Cs2PbSnI5Cl (space group Pmmm) by DFT (PBEsol) (remark: doubtful: it includes the strain energy of another functional's geometry) -> energy relative to the composition-weighted average of Cs2PbSnCl6 and Cs2PbSnI6 in their P4/mmm forms 31.23 meV per atom
Cs2PbSnICl5 (space group Pmmm) by DFT (PBEsol) (remark: doubtful: it includes the strain energy of another functional's geometry) -> energy relative to the composition-weighted average of Cs2PbSnCl6 and Cs2PbSnI6 in their P4/mmm forms 28.97 meV per atom
Cs2PbSnI3Cl3 (space group Pmmm) by PET-OMat-S (machine-learned potential) (remark: doubtful: the cell and its end members may not have kept one structure) -> energy relative to the composition-weighted average of Cs2PbSnCl6 and Cs2PbSnI6 in their P4/mmm forms 31.16 meV per atom